{"formula": "triclinic C4Br4S3", "sg": "P-1, no. 2", "case": "(010) in-plane biaxial strain of +1.5%", "xc": "LDA", "remark": "doubtful", "hole effective mass mh* harmonically averaged over directions [m_0]": 3.147}
{"formula": "monoclinic YGdO4", "sg": "Cm, no. 8", "case": "with the lattice vectors of LuYO4", "xc": "TM", "magnetization M [μ_B/atom]": 1.2}
{"formula": "hexagonal ZrMgTe2", "sg": "P6_3/mmc, no. 194", "xc": "PET-OMat-S (machine-learned potential)", "G_Hill [GPa]": 37.72, "Young's modulus E in the Hill approximation [GPa]": 93.58, "C11 [GPa]": 106.2, "C12 [GPa]": 32.58, "C13 [GPa]": 41.91, "C33 [GPa]": 95.48}
{"formula": "CoNi5", "sg": "P2/m", "xc": "PBEsol+SOC", "magnetization M [μ_B/atom]": 0.8}